gaseous ZnEt2, name: diethylzinc (DEZ)
functional: binary-encounter-Bethe (BEB) theory on Hartree-Fock orbitals with an ωB97M-V threshold
remark: not checked against measurements
maximum total electron-impact ionization cross section: 14.4 Å²
electron energy at the peak of the ionisation cross section: 75 eV

clean RuAl(110) slab, C atom (bonded to 2 C and 2 Co) of intact adsorbed dicobalt hexacarbonyl tert-butylacetylene, areal coverage of 1.00 per square nanometer
functional: PBEsol ΔSCF on r2SCAN+rVV10 geometries
remark: not checked against measurements; at best metastable, as a reacted form is lower
core-level C 1s binding-energy shift (relative to C bonded to 2 C and 2 Co in gaseous CCTBA, after adding the adsorbate-free surface's work function): -1.82 eV

Ni(cyclo[CCHCHCHCH]) adsorbed on Al/Ni-terminated NiAl(110) precovered with 3.2 I per nm², cell cross-section 0.94 nm^2
functional: optB88-vdW//rev-vdW-DF2
remark: the same calculation in rev-vdW-DF2 missed its lab check on clean surfaces
energy of formation from Ni(s), CH4(g) and H2(g): 6.06 eV

reaction Mo((CH3)3CN)2(N(CH3)2)2(g) + 6 O2(g) → Mo(s) + 12 CO(g) + 15 H2(g) + 2 N2(g)
functional: r2SCAN+rVV10//rev-vdW-DF2
remark: this method missed its lab check, putting depositions too far uphill
ZPE-uncorrected reaction energy (electronic energies only): -0.98 eV
free energy of reaction, ΔG_r, at 200 °C and a partial pressure of 1 bar for each gas: -18.96 eV
free energy of reaction, ΔG_r, at 300 °C and a partial pressure of 1 bar for each gas: -21.96 eV
free energy of reaction, ΔG_r, at 400 °C and a partial pressure of 1 bar for each gas: -24.98 eV

isolated system of one neutral antimony atom and one neutral lead atom, state: lowest found, energy reference: free atoms
functional: scalar-relativistic r2SCAN
remark: not checked against measurements; lacks spin-orbit coupling, which matters here
E_int at R = 1.2 Å: 150.4 eV
E_int at R = 1.3 Å: 97.60 eV
E_int at R = 1.4 Å: 63.72 eV
E_int at R = 1.5 Å: 41.63 eV
E_int at R = 1.6 Å: 27.00 eV
E_int at R = 1.8 Å: 10.53 eV

Si–Si oxidation reaction between the HO2⁻ anion and the Si(SiH3)2F–SiH3 molecular cluster model of silicon in water, 3 additional explicit water molecules, 1 M etchant, stepwise oxidation
functional: DLPNO-CCSD(T)/CBS//B3LYP-D4 plus ωB97M-V/SMD solvation
remark: this method missed its lab check
Gibbs energy of the fourth transition state relative to the separated reactants (Si-O forms, Si-Si breaks, O-O breaks and H transfer, 25 °C): -8.4 kJ/mol
free energy of the product complex with respect to the isolated reactants at 25 °C: -540.3 kJ mol⁻¹

hydroxylated hexagonal La2O3(0001), with 10.0 OH per nm², C atom (in CH3O3S; bonded to 3 H and S) of the adsorbed product of the step OH* + MeSO3H → O3SMe* + H2O, coverage 0.83 per nm²
functional: r2SCAN+rVV10
remark: one of several forms of this termination; the surface is metastable, as it has a lower form; the product may have lower forms
bond distance R(C–H): 1.09 Å
bond distance R(C–S): 1.77 Å
height relative to the topmost heavy atom of the surface before adsorption: 2.6 Å

amorphous In-Ga-O with In:Ga = 1:5, Ga atom (with a share of the trapped electrons; neighbours O at 1.81, 1.88 and 1.89 Å; nearest metal In at 2.58 Å; 2.74 Å from the defect) at interstitial H (charge -1; as a hydroxyl; nearest metals Ga at 2.6 Å, Ga at 2.6 Å, Ga at 2.7 Å, Ga at 2.8 Å and Ga at 2.8 Å)
functional: HSE06 ΔSCF on r2SCAN geometries
remark: not checked against measurements; a learned potential made the glass; metals trap two of the electrons, and in HSE06 such forms are almost never as stable as charge +1; includes a lasting rearrangement of the glass; without the cell's charged background, about 0.2 eV higher per unit of positive charge
XPS chemical shift ΔE_b of the Ga 2p level relative to its mean in the defect-free film: -0.54 eV

amorphous Al2O3 with 7.2 OH per nm², Al atom (bonded to 2 C and Cl, and to O of the surface) of intact adsorbed AlMe2Cl, coverage 0.90 per nm²
functional: PBEsol ΔSCF on r2SCAN+rVV10 geometries
remark: its lab check passed, but had no case like this; one small patch, and a learned potential made the glass; the surface is metastable, as it has a lower form; a bond of the surface opens
ΔE_B(Al 2p3/2) relative to the substrate line: -0.62 eV

GaN, iron in an interstitial position, charge +1, spin 3/2, about C3v symmetry, nucleus: Fe with 3 N at 2.11 Å and 6 Ga at 2.29 to 2.53 Å, part of the defect and with the most spin
functional: DD-PBE0 on HSE06 geometries
remark: transition-metal guests' couplings missed their lab check; the orbital term is left out, and may be large
isotropic ⁵⁷Fe hyperfine coupling constant A_iso: -15.7 MHz
axial component T of the ⁵⁷Fe hyperfine tensor (A∥ = a_iso + 2T): 1.67 MHz

gaseous ZnMe(NEt2), name: (diethylamido)(methyl)zinc
functional: ωB97M-V//ωB97X-D3(BJ)
remark: the ion is at best metastable
Zn 4s contribution to the orbital occupied by the extra electron at the optimized anion geometry: 40 %
C 2p contribution to the orbital occupied by the extra electron at the optimized anion geometry: 9 %
C 2s contribution to the orbital occupied by the extra electron at the optimized anion geometry: 5 %
N 2p contribution to the orbital occupied by the extra electron at the optimized anion geometry: 5 %
excess-electron orbital weight outside the occupied free-atom shells (relaxed anion): 36 %
RMS orbital radius of the additional electron in the relaxed negative ion: 2.5 Å

tetragonal WSi2 in I4/mmm, freestanding 1.78 nm thick membrane with (101) surface orientation, made, 18-atomic-layer slab, Si-terminated on both sides, unrelaxed spacing of 0.99 Å to the subsurface W layer, T = 300 K, transport along [010], projected onto atomic spheres
functional: r2SCAN meta-GGA
relative contribution of atomic layer 7 from the top (silicon) to the ballistic conductance: 0.6 %
relative contribution of atomic layer 8 from the top (tungsten) to the ballistic conductance: 7.7 %
relative contribution of atomic layer 9 from the top (silicon) to the ballistic conductance: 0.5 %

dissociative (e,2e) reaction of gas-phase AsOI leading to neutral AsI and the O⁺ ion
functional: CCSD(T)//ωB97X-D3(BJ)
remark: not checked against measurements
reaction threshold energy from thermochemistry at 0 K: 18.53 eV

InGaZnO4 in the amorphous phase, O atom (bonded to 2 Ga and 1 Zn; 3.30 Å from the defect) at interstitial H (charge -1; as H on metal; nearest metals Zn at 1.6 Å, In at 2.1 Å, Zn at 2.8 Å, In at 3.0 Å and Ga at 3.3 Å)
functional: r2SCAN meta-GGA
remark: not checked against measurements; a learned potential made the glass; usually not the lowest form at this charge; without the cell's charged background, about 0.2 eV higher per unit of positive charge; with the core hole its sign may differ
initial-state ΔBE(O 1s) vs. the O mean in the defect-free film: -0.24 eV
initial-state ΔBE(O 1s) vs. the same atom without the defect: 0.00 eV

5-atom Ru cluster on TiN(111) terminated by a complete NH layer at the positions of the next N layer, lowest-energy geometry found, no chemical reaction with the support
functional: RPBE
remark: the same calculation in r2SCAN+rVV10 missed its lab check; a much lower form may have been missed; rests on an intact structure that is metastable against reacting with the surface; an idealized termination
energy gain per atom on clustering of isolated adatoms (positive if clustering is favourable): 0.81 eV
E_detach (one atom to an isolated adatom): 1.38 eV
energy per atom relative to the bulk metal: 2.69 eV
cluster binding energy per atom with respect to atoms in vacuum (> 0 if bound): 3.28 eV
splitting energy into 3-atom + 2-atom adsorbed clusters: 3.00 eV

4H-SiC in P63mc, interstitial C next to interstitial H, in its lowest form at each charge
functional: r2SCAN meta-GGA
remark: not checked against measurements
E(0/-) - E_VBM: 2.24 eV
pressure coefficient of ε(0/-1) − E_V: -5 meV/GPa
d(E_C − E_T)/dp, 0/-1 level: 7 meV/GPa